{"formula": "3R-CuInO2", "case": "uniaxial strain ε = -1% along [0001]", "xc": "r2SCAN", "E_strained − E_unstrained [meV/atom]": 1.138, "uniaxial stress (+ tensile, − compressive) [GPa]": -2.543}